Experimentally, NaNiF3 (perovskite, Pnma) has an ordered moment of 2.2 μB (for Ni, neutron diffraction). Experimentally, NaNiF3 (phase not stated) has a saturation moment per atom of 0.0118 μB (in a saturating field, 77 K, weak ferromagnetic moment of canted antiferromagnet). Calculations on sodium nickel fluoride (NaNiF3) in No. 63 with DFT (r2SCAN) yield a highest magnetic moment on any atom of 1.71 Bohr magnetons, a magnetisation μ0M of 0.00 T and a magnetic energy difference ΔE = E_other − EFM (lowest-energy other order) of -12 meV per magnetic atom.
With DFT (r2SCAN), we obtain for Tb2Cu2In in P4/mbm a mass per unit volume of 8.82 g/cm³, a formation energy with respect to competing phases of -28 meV/atom and a Fermi-level density of states of 0.69 per eV per atom.
With r2SCAN+rVV10, we obtain for Mn2TeI2 in No. 164 a highest magnetic moment on any atom of 4.46 Bohr magnetons, a magnetisation μ0M of 0.00 T and a magnetic energy difference ΔE = E_other − EFM (lowest-energy other order) of -45.4 meV per magnetic atom.
With r2SCAN+rVV10, we obtain for the (0001) surface of lithium aluminum disulfide (LiAlS2) in No. 156 (remark: may be polar) a surface energy of 0.25 J m-2.
Calculations on indium oxybromide (InOBr) in No. 59 with vdW-DF-cx yield a volume per atom of 21.7 A^3/atom.
Calculations on Cs2HfS3 in No. 63 with hybrid DFT (HSE06) yield a calculated energy band gap of 3.00 eV.
With VASP (PBE+U), we obtain for Au(100)/NiO/NiO/NiO at −2% strain a work function W of 4.03 eV, an ordering energy E_ord of 65.7 meV and an ideal work of separation of 0.342 J m-2.
With hybrid DFT (HSE06), we obtain for W2O3Se5 in No. 9 a calculated Eg^dir of 2.17 eV.